Simulation summary

We ran r²SCAN on a TiCrP(10-10) slab (space group P-62m) (slab thickness = 11.1 Å) (remark: doubtful: it includes the strain energy of another functional's geometry) and found that its specific surface energy is 2.66 J/m^2. We ran DFT-LDA on the (11-20) surface of AgTaO3 (space group R-3c) (5.5 Å film) (remark: doubtful: it includes the strain energy of another functional's geometry) and found that its specific surface energy is 1.16 J/m^2. When the (110) surface of Mg2AgZn (space group Fm-3m) (14.1 Å film) is calculated with r²SCAN, the specific surface energy is 0.86 J/m^2. We ran GGA-PBEsol on an Ag2In5(001) slab (space group C2/m) (slab thickness = 21.3 Å) and found that its specific surface energy is 0.53 J/m^2. When an ordered In0.5Ga0.5Bi(001) slab (space group P-4m2) (slab thickness = 4.8 Å) is calculated with GGA-PBEsol, the specific surface energy is 0.32 J/m^2. We ran PET-OMat-S (machine-learned potential) on the (100) surface of Fe2InSb (space group P21) (10.0 Å film) and found that its specific surface energy is 0.36 J/m^2. We ran GGA-PBE on a trigonal tellurium(0001) slab (space group P3121) (slab thickness = 7.9 Å) and found that its specific surface energy is 0.56 J/m^2. When a D019 Mg0.75Cd0.25(0001) slab (slab thickness = 5.1 Å) is calculated with MACE-MPA-0 (machine-learned potential), the specific surface energy is 0.55 J/m^2.